Calculated properties

one additional F atom incorporated in an amorphous TiN matrix (for 50% equilibrium filling of the most stable site under ideal F2 gas, averaged over the simulated samples) was studied in PBEsol on rescaled r2SCAN geometries (remark: not checked against measurements; a cell of the glass isn't fully settled; a most stable site has a host atom moved to another place, and a lower one may have been missed; a learned potential made the glass), where its log10 of the gas pressure in bar (25 °C) equals -131.1, its log10 of the gas pressure in bar (100 °C) equals -103.0 and its log10 of the gas pressure in bar (400 °C) equals -53.5.